Calculated properties

[rev-vdW-DF2 on r2SCAN+rVV10 geometries] one S atom on free-standing graphene with a 21.8° tilt boundary of pentagons and heptagons (remark: r2SCAN+rVV10 missed the one such barrier measured; bonds of the sheet break open; a lower site may be missing; the atom probably desorbs more easily than it passes; partly strain, at r2SCAN+rVV10's lattice constant): activation barrier for migration from the landing site through the 2D layer = 4.99 eV
[HSE06] rutile SnO2 (P42/mnm), Al on Sn's site next to Sb on Sn's site, charge +1, spin 1/2, about C1 symmetry, nucleus: Sn with 6 O at 2.03 to 2.22 Å, 2.22 Å from the atom with the most spin, the lower in isotropic coupling's size of 2 such (remark: the isotropic part lacks core polarization): smallest-magnitude principal value of the ¹¹⁹Sn hyperfine tensor = 99.5 MHz, intermediate-magnitude principal component of the tin-119 hyperfine interaction = 104 MHz, tin-119 hyperfine tensor eigenvalue with the largest absolute value = 121 MHz